First-principles data

compound	space group	observed	theory	bulk modulus [GPa]
TiCe2O6	P-3m1	-	MACE-MPA-0+D3(BJ) (machine-learned potential)	199
SnCoCuPd	P3m1	-	PET-OMat-S (machine-learned potential)	99
nickel (Ni)	Fm-3m	bulk modulus = 180 GPa (fcc)	optB88-vdW	199
NaLiSiH6	F-43m	-	PBEsol+D3(BJ)	37